First-principles data

* As DB with one Al, one Ga and one In back bond near the Al₂O₃/As-terminated In₀.₅Ga₀.₅As(001) interface, 1.1 Å into the In0.5Ga0.5As from interface 1, the upper As-terminated (001) face of In0.5Ga0.5As against Al2O3, total charge 0, reaction: As-H + H′2 → As-H′ + HH′: r²SCAN (remark: one path at one site in one model; an end point may not be fully relaxed; the path dips below its end; not checked against measurements) relative energy of the final state (zero = neutral passivated site alone + H₂ gas) 0.52 eV